Na3TaSeS3 (Cm) / SevenNet-0 (machine-learned potential) / polycrystalline transverse sound velocity: 1.068 km/s / Debye temperature from elastic constants: 116.4 K
GeNi (#198), on the lattice of RhGe / DFT-LDA (remark: doubtful: the average over energy may be far from the value at the Fermi level itself, and can even change the other way) / density of states within about 0.2 eV of the Fermi energy: 0.476 states/eV per atom
ordered HgPbS₀.₅Se₀.₅Te (#35) / TASK / electron band mass: 0.24 m0
La₄Sc (#87) / PET-MAD-S 1.6 (machine-learned potential) (remark: doubtful: it relaxed to a cell whose proportions differ from the given one's by over 8%; without LO-TO splitting) / ω_max(Γ): 154 cm^-1
CuH₂K (#122) / DFT (PBEsol) / single-crystal elastic constant C13: 26.06 GPa / single-crystal elastic constant C33: 46.02 GPa / single-crystal elastic constant C44: 14.49 GPa / Poisson's ratio (Voigt–Reuss–Hill average): 0.298 / longitudinal wave velocity of the polycrystalline aggregate: 4.129 km/s / polycrystalline transverse sound velocity: 2.214 km/s
AuRhF4 (Cmmm) / HSE06+D3(BJ) / V/N: 15.5 Å^3/atom
AlAs₂BGaInN₂ (#1) / DFT (PBEsol) / calculated band-gap energy: 0.00 eV
Hg₂SeTe₂Zn (#119) / Stillinger-Weber (force field) / polycrystalline shear modulus in the Voigt-Reuss-Hill approximation: 16.97 GPa / isotropic Young's modulus in the Voigt–Reuss–Hill (VRH) scheme: 45.53 GPa / single-crystal elastic constant C11: 73.80 GPa / single-crystal elastic constant C12: 31.61 GPa / single-crystal elastic constant C13: 38.74 GPa / single-crystal elastic constant C33: 65.40 GPa
Mo₃NbTa₂ (#38), on the lattice of NbW2Mo3 / HSE06 hybrid DFT / calculated band-gap energy: 0.00 eV
ordered Si₂.₅Ge₀.₅P₄ (#166) / MACE-MPA-0 (machine-learned potential) / polycrystalline transverse sound velocity: 3.347 km/s / Debye temperature from elastic constants: 430.7 K
MoO₆Zn₃ (#146), +2% biaxial strain in the (0001) plane / r2SCAN meta-GGA / lowest zone-centre optic mode frequency (negative when imaginary): 62.72 cm^-1 / one-third of the trace of the high-frequency dielectric tensor: 4.805 / isotropically averaged refractive index n(λ → ∞): 2.192 / ne − no: -0.205
Au₃Bi₂Sn (#139) / r2SCAN+SOC / calculated band-gap energy: 0.00 eV
CsMgBr3 (P63/mmc) / PET-OMAD-S+D3(BJ) (machine-learned potential) / directionally averaged lattice thermal conductivity κL at room temperature: 0.880 W/(m·K) / lattice contribution to the thermal conductivity normal to the c axis at room temperature: 0.449 W/(m·K) / lattice thermal conductivity κL along c at room temperature: 1.743 W/(m·K) / directionally averaged lattice thermal conductivity at room temperature without isotope scattering: 0.891 W/(m·K)
V (Im-3m), started as R-3m / DFT-LDA / K0: 209 GPa [observed: bulk modulus = 158 GPa]
Gd₂MnNi₂ (#71) / MACE-MPA-0 (machine-learned potential) (remark: doubtful: it relaxed to a cell whose proportions differ from the given one's by over 8%) / V/N: 19.2 Å^3/atom
ordered MgTe₀.₅Se₀.₅ (#129), 2 + 2 superlattice / r2SCAN meta-GGA / E_f: -1.19 eV/atom
C₂VW₂ (#71) / DFT (PBEsol) / lowest zone-centre optic mode frequency (negative when imaginary): 144.7 cm^-1
AlC₂Ta₂Zr (#186) / HSE06 hybrid DFT / density of states within about 0.4 eV of the Fermi energy: 0.246 states/eV per atom
OSe₃Te (#1) / AM05 / harmonic mean of the directional hole effective masses: 1.246 m0
K2BeGeTe4 (I-4), +1% biaxial strain in the (001) plane / PET-OMat-S (machine-learned potential) / energy difference ΔE with respect to the unstrained lattice: 0.841 meV atom⁻¹ / average in-plane normal stress (+ tensile, − compressive): 0.381 GPa
ScPt5Al2 (I4/mmm), on the lattice of YPt5Al2 / DFT (PBEsol) / lowest zone-centre optic mode frequency (negative when imaginary): 68.34 cm^-1
ScAl2N3 (I-4m2) / r2SCAN meta-GGA / lowest zone-centre optic mode frequency (negative when imaginary): 217.1 cm^-1 / directionally averaged lattice thermal conductivity κL at room temperature: 98.08 W/(m·K) / lattice contribution to the thermal conductivity normal to the c axis at room temperature: 121.7 W/(m·K) / directionally averaged lattice thermal conductivity at room temperature without isotope scattering: 98.16 W/(m·K)
Co₃GaMg₂ (#166) / HSE06 hybrid DFT (remark: doubtful) / E_f: -0.30 eV/atom
V8NiPd (Cmmm) / rev-vdW-DF2 / density of states within about 0.4 eV of the Fermi energy: 1.339 states/eV per atom
As₂BaPt (#10) / BEEF-vdW / E_f: -0.84 eV/atom
Al₂CuRh₂ (#156) / optB88-vdW / density of states within about 0.2 eV of the Fermi energy: 0.374 states/eV per atom
AlPd₂Y (#166) / DFT (PBEsol) (remark: without LO-TO splitting) / ω_max(Γ): 299 cm^-1
CuIrMg₄Sn₂ (#187) / HISS / calculated band-gap energy: 0.00 eV
Zr8SeS3 (Imm2) / r2SCAN meta-GGA / density: 6.016 g cm⁻³ / average nearest-neighbor distance: 2.674 Å / length of lattice vector a: 3.460 Å / b lattice parameter: 24.04 Å / unit cell dimension c: 6.005 Å / average distance between S and its 6 nearest neighbours: 2.668 Å
N₆Sc₅Y (#164) / PET-MAD-S 1.6 (machine-learned potential) / K0: 184 GPa
Ba2AlTaO6 (Fm-3m) / DFT (PBEsol) / static dielectric constant: 23.6
BaMg2O3 (Immm), at 2 GPa / HSE06 hybrid DFT / calculated direct band gap: 5.030 eV